ZnO (zinc oxide), Ir_Zn, charge +2, spin 1/2, about Cs symmetry, nucleus: O with 3 Zn at 2.01 to 2.03 Å and 1 Ir at 2.07 Å, 2.07 Å from the atom with the most spin / PBEsol on HSE06 geometries (remark: sensitive to the k-mesh) / quadrupole coupling eQVzz/h of ¹⁷O -4.12 MHz / net spin on the atom (in its Voronoi cell) 0.014 electrons
HfO2 (Pca21), C on O's site next to Zr on Hf's site, charge +1, spin 1/2, on the O site with 4 Hf at a mean 2.18 Å, about C1 symmetry, nucleus: O with 1 C at 1.43 Å, 3 Hf at 2.13 to 2.74 Å and 1 Zr at 2.18 Å, 1.43 Å from the atom with the most spin / r2SCAN on HSE06 geometries (remark: the electron may be partly the host's own) / quadrupole coupling eQVzz/h of ¹⁷O -7.92 MHz / net spin on the atom (in its Voronoi cell) 0.103 electrons
α-Al2O3 (R-3c), C on Al's site next to Si on Al's site, charge +1, spin 1/2, about C3 symmetry, nucleus: O with 1 C at 1.39 Å and 3 Al at 1.97 to 2.17 Å, 1.39 Å from the atom with the most spin, mean of 3 alike / r2SCAN on HSE06 geometries / quadrupole coupling eQVzz/h of ¹⁷O -9.05 MHz / net spin on the atom (in its Voronoi cell) 0.064 electrons
ordered Hf0.5Zr0.5O2 (Pc), Ti_Hf-H_i complex, polar orthorhombic phase, Hf and Zr in alternate (001) planes, charge 0, spin 1/2, about C1 symmetry, nucleus: O with 1 Hf at 2.03 Å, 1 Zr at 2.12 Å, 1 H at 2.14 Å and 1 Ti at 2.15 Å, 2.15 Å from the atom with the most spin / r2SCAN on HSE06 geometries / quadrupole coupling eQVzz/h of ¹⁷O 1.57 MHz / net spin on the atom (in its Voronoi cell) 0.010 electrons
monoclinic zirconia (P2_1/c), Nb_Zr-Sr_Zr complex, charge 0, spin 1/2, about C1 symmetry, nucleus: O with 1 O at 2.09 Å and 4 Zr at 2.21 to 2.48 Å, 2.09 Å from the atom with the most spin / r2SCAN on HSE06 geometries (remark: this charge is never the stable one) / quadrupole coupling eQVzz/h of ¹⁷O -6.39 MHz / net spin on the atom (in its Voronoi cell) 0.428 electrons
hafnon (hafnium silicate), B_Si-N_O complex, charge -1, spin 1/2, about Cs symmetry, nucleus: O with 1 Si at 1.62 Å and 2 Hf at 2.11 to 2.25 Å, 2.86 Å from the atom with the most spin, mean of 2 alike / r2SCAN on HSE06 geometries (remark: the sign means little, as η is near 1) / quadrupole coupling eQVzz/h of ¹⁷O -2.76 MHz
zircon-type ZrSiO4, Y_Zr-Y_Zr complex, charge -1, spin 1/2, about Cs symmetry, nucleus: O with 1 Si at 1.68 Å and 2 Y at 2.34 to 2.47 Å, with the most spin / r2SCAN on HSE06 geometries / quadrupole coupling eQVzz/h of ¹⁷O -9.21 MHz / net spin on the atom (in its Voronoi cell) 0.568 electrons
β-Ga2O3 (C2/m), Hf on Ga's site next to a vacancy of Ga, charge -1, spin 1/2, on the Ga site with 4 O at a mean 1.84 Å and the Ga site with 4 O at a mean 1.84 Å, about Cs symmetry, nucleus: O with 3 Ga at 1.86 to 2.04 Å, 2.73 Å from the atom with the most spin, mean of 2 alike / r2SCAN on HSE06 geometries (remark: this charge is never the stable one) / quadrupole coupling eQVzz/h of ¹⁷O -2.34 MHz / net spin on the atom (in its Voronoi cell) 0.035 electrons